Computed values

1. Ca2CdTeO6 [Fm-3m]: HSE06 hybrid DFT E_f -1.84 eV per atom
2. Eu3Mg2Cu2P4 [P-3m1]: DFT-LDA total magnetic moment per atom 1.90 μB/atom